[r2SCAN molecular dynamics] BN, recoiling B atom, hexagonal BN structure, bonded to 3 N, 192-atom cell at 0 K, at r2SCAN+rVV10's lattice, kicked about 3° off [-1010], 3° from pointing at a bonded neighbour, on a line that passes 0.1 Å from the N atom 1.4 Å ahead (remark: not checked against measurements): threshold displacement energy for any permanent damage = 37.4 eV, displacement threshold T_d for generating any Frenkel pair = 37.4 eV